Calculated properties

Formula; Space group; Case; Theory; Remark; Result; measured
(010)-oriented HfTiSi2 surface; Pmc21; slab thickness = 5.1 Å; optB88-vdW; -; density of electronic states g(E) within roughly 0.2 eV on either side of the Fermi level 1.136 states/eV per atom; -
GaBNAs; Pmn21; -; r2SCAN meta-GGA; -; V/N 12.7 Å3/atom; -
PtSe2; -; Bi(Pt) in a sheet, dopant: Bi, 25%; DFT (PBE); -; density of electronic states g(E) within roughly 0.4 eV on either side of the Fermi level 0.211 states/eV per atom; -
Ge5Si; P3m1; As(Si) (site 2 of 2), 1 of 6 replaced; DFT (PBEsol); -; substitution energy E_sub 0.38 eV; -
spinel ZnSc2O4; -; -; DFT (PBE); -; V/N 12.2 Å3/atom; -
(110)-oriented cubic CdSe surface; F-43m; slab thickness = 10.8 Å; PBE0@PBE; -; theoretical minimum vertical band gap 2.750 eV; bulk CdSe (sphalerite, F-43m): band gap = 1.7 eV (300 K, direct)
(100)-oriented orthorhombic OsB2 surface; Pmmn; slab thickness = 7.2 Å; DFT (PBEsol); -; "mean NN distance 1.896 angstrom; distance between the top and bottom atomic planes of the slab 5.644 angstrom; shortest interatomic distance d_min 1.727 angstrom"; -
BaCdSnH2; P3m1; -; DFT (PBEsol); -; "cell parameter a 4.846 angstrom; c 4.861 angstrom"; -
Fe2AsCl; P4mm; sheet, 1 layer; DFT (PBEsol); doubtful; work function Φ 5.21 eV; -
Sn3SSe5; -; V(Se)[0] (site 2 of 5) in a sheet, 27-atom simulation cell; PBE+D3(BJ); doubtful; electron affinity χ 4.80 eV; -
MnPSe3; C2/m; atomically thin sheet, 2 ML; r2SCAN+rVV10; not the ground state; ionization potential 5.32 eV; -
ScSbSeTe2; R3m; Sb(Te)[0] (next to 3 Sb), -1% biaxial epitaxial strain on (0001) (ordered-phase indexing), 35-atom simulation cell; r2SCAN meta-GGA; -; density of electronic states g(E) within roughly 0.4 eV on either side of the Fermi level 0.101 states/eV per atom; -